{"compound": "Mg6NiO8", "space_group": "Fm-3m", "system": "neutral Ni vacancy, Ni-rich", "method": "r²SCAN+U", "change of net moment [μB]": 4}
{"compound": "(103)-oriented UFe2Si2 surface", "space_group": "I4/mmm", "system": "terminated by Fe over Si", "method": "r²SCAN", "tensile surface stress averaged over directions [N/m]": 0.3}
{"compound": "La2PdGa7", "space_group": "P4mm", "system": "(112) surface, ending in 2 Ga over La2Ga4", "method": "r²SCAN", "work function [eV]": 4.1}
{"compound": "sulvanite Cu3NbS4", "system": "Cu(i), in the growth that favours it most", "method": "r²SCAN with HSE06 band edges", "formation energy with Fermi level in mid gap [eV]": 0.80}
{"compound": "(010)-oriented Ba2Ta2O7 surface", "space_group": "Cmcm", "system": "terminated by 2 O over Ba, from the bulk band edges", "method": "HSE06", "electron affinity [eV]": 3.6}
{"compound": "kesterite Ag2ZnGeS4", "space_group": "I-4", "system": "Zn on Ge's site", "method": "r²SCAN with HSE06 band edges", "unpaired electrons (charge -1)": 1, "unpaired electrons (charge -2)": 0.00}
{"compound": "BaIn2P2", "space_group": "P63/mmc", "system": "(10-10) surface, ending in In (out of InP) over P (out of InP) and Ba", "method": "r²SCAN+rVV10", "surface energy [J/m²]": 0.8}
{"compound": "Ba2SrAs4", "space_group": "Fdd2", "system": "H(i)", "method": "HSE06", "transition level above valence band (+1/-1) [eV]": 0.74, "transition level below conduction band (+1/-1) [eV]": 0.44}
{"compound": "(100)-oriented CaMn2Bi2 surface", "space_group": "P21/m", "system": "terminated by Ca over 2 Bi", "method": "r²SCAN", "moment within spheres of topmost atoms (Mn) [μB]": 4.13}
{"compound": "Gd2Sn2O7", "space_group": "Fd-3m", "system": "neutral Gd vacancy, Gd-rich", "method": "r²SCAN", "unrelaxed formation energy [eV]": 15.84, "change of net moment [μB]": 6}
{"compound": "ordered Mg0.25Hg0.25Zn0.5Se", "space_group": "I-42m", "system": "F(Se), in the growth that favours it most", "method": "r²SCAN+rVV10 with HSE06 band edges", "formation energy with Fermi level in mid gap [eV]": 1.89}
{"compound": "NbCoRuRh", "space_group": "Pmmm", "method": "r²SCAN", "volume [Å³ per atom]": 14}
{"compound": "(111)-oriented YAg surface", "space_group": "Pm-3m", "system": "terminated by half a plane of Ag over Y", "method": "r²SCAN", "work function [eV]": 3.0}
{"compound": "InGaZnO4", "space_group": "P2/m", "system": "nearest-neighbor H(i)–Sn(Ga) pair, an ordered alloy", "method": "HSE06", "remark": "shallow levels aren't counted", "highest stable charge [e]": 2, "lowest stable charge [e]": 0}
{"compound": "(001)-oriented Y2WO6 surface", "space_group": "P2/c", "system": "terminated by half a plane of Y over 2 O, from the bulk band edges", "method": "r²SCAN", "ionization potential [eV]": 6.4}
{"compound": "Bi2O2(SeO4)", "space_group": "Ccce", "system": "V(O), site 16i at 0.16 0.18 0.41, in equilibrium with the phases into which the crystal would decompose", "method": "r²SCAN with HSE06 band edges", "remark": "further charges may be stable", "formation energy with Fermi level in mid gap [eV]": 0.23}
{"compound": "ZnTe", "space_group": "F-43m", "system": "vacancy of Zn next to a vacancy of Zn", "method": "r²SCAN", "remark": "the host may rearrange around v_Zn–v_Zn(0); v_Zn–v_Zn can rearrange into a lower defect", "transition level above valence band (0/-2) [eV]": 0.25}
{"compound": "epsilon-Fe2N-type W2C", "system": "Co at infinite dilution", "method": "r²SCAN", "remark": "it replaces W; with a chemical potential of 0.0 eV for the replaced atom", "heat of solution from its element [eV]": 0.78}
{"compound": "InPS4", "space_group": "I-4", "system": "As(S)", "method": "r²SCAN with HSE06 band edges", "transition level above valence band (+1/0) [eV]": 0.88, "transition level below conduction band (+1/0) [eV]": 2.62, "transition level above valence band (0/-1) [eV]": 1.91, "transition level below conduction band (0/-1) [eV]": 1.59}
{"compound": "ordered Mg0.75Hg0.25S", "space_group": "Pmn21", "system": "N(S), site 4b at 0.24 0.34 0.13, in the growth that favours it most", "method": "r²SCAN with HSE06 band edges", "remark": "further charges may be stable", "formation energy with Fermi level at valence band top (charge +3) [eV]": 2.31, "formation energy with Fermi level at valence band top (charge +2) [eV]": 2.54, "formation energy with Fermi level at valence band top (charge +1) [eV]": 3.06, "formation energy with Fermi level at valence band top (charge -1) [eV]": 5.26}
{"compound": "(010)-oriented Hf5NbC6 surface", "space_group": "C2/m", "system": "terminated by Hf2C2 over HfNbC2", "method": "r²SCAN", "surface energy [J/m²]": 3.7}
{"compound": "La3Ag2In4", "space_group": "C2/m", "system": "(20-1) surface, ending in La over Ag and, on the other side, ending in Ag over LaIn", "method": "r²SCAN", "mean surface energy [J/m²]": 0.98, "mean tensile surface stress averaged over directions [N/m]": 0.3}
{"compound": "Rh2O3(II)-type In2O3", "system": "vacancy-mediated O self-diffusion, ion charge: -2, path: the easiest that leads in all three directions", "method": "r²SCAN on a learned potential's paths", "migration barrier in all three directions [eV]": 0.93}
{"compound": "LuBr3", "space_group": "R-3", "method": "r²SCAN+rVV10", "nearest neighbours (Lu–Br) [Å]": 2.74}